Calculated properties

rev-vdW-DF2 gives an ordered monolayer of the thiol C18H38S (R-SH → RS* + ½ H2, R = octadecyl) on bare RuAl(110) (5.32 molecules per nm², 2 per cell) (remark: not checked against measurements; r2SCAN+rVV10's magnetism here may be an artefact) a per-molecule reaction energy ΔEr (from the uncoated surface and gaseous reactant, ΔEr < 0 favorable) of -3.40 eV, an areal reaction energy ΔE/A (uncoated surface and gas as reference, ΔE < 0 favorable) of -18.1 eV/nm² and a work function of the surface without the monolayer of 4.96 eV.